Computed values

1. Si3≡Si• dangling bond near the HfO2/Si(001) interface, 0.7 Å into the Si from interface 2, the lower (001) face of Si against HfO2, total charge 0, reaction: Si-F + H2O → Si-OH + HF: RPBE (remark: one path at one site in one model; an end point may not be fully relaxed; more than one step, with one saddle converged; not checked against measurements) energy of the transition state relative to the neutral passivated site alone and H2O in the gas 0.88 eV
2. As dangling bond with one As, one Ga and one In back-bond near the Al2O3/As-terminated In0.5Ga0.5As(001) interface, 1.4 Å into the In0.5Ga0.5As from interface 2, the lower As-terminated (001) face of In0.5Ga0.5As against Al2O3, total charge 0, reaction: among the atoms of As-Cl + H2O, a step that breaks As-Cl, Al-O, Al-O and O-H and forms As-O, O-H, O-Al, Al-Cl and Al-O: HSE06 (remark: one path at one site in one model; a more direct path may be much lower; an end point may not be fully relaxed; more than one step, with one saddle converged; not checked against measurements) energy of the transition state relative to the neutral passivated site alone and H2O in the gas 1.38 eV
3. Si dangling bond backed by two O and one Si near the SiO2/Si(110) interface, 1.4 Å into the amorphous SiO2 from interface 1, total charge 0, reaction: Si-F + H2O → Si-OH + HF: RPBE (remark: one path at one site in one model; a route with other bond changes is lower; not checked against measurements) energy of the transition state relative to the neutral passivated site alone and H2O in the gas 1.98 eV
4. germanium dangling bond with two Si back-bonds and one Ge back-bond near the SiO2/Si0.5Ge0.5(001) interface, Si0.5Ge0.5 relaxed, 1.4 Å into the Si0.5Ge0.5 from interface 1, total charge 0, reaction: Ge-Cl + H2O → Ge-OH + HCl: r²SCAN+rVV10 (remark: one path at one site in one model; an end point may not be fully relaxed; more than one step, with one saddle converged; not checked against measurements) energy of the transition state relative to the neutral passivated site alone and H2O in the gas 0.67 eV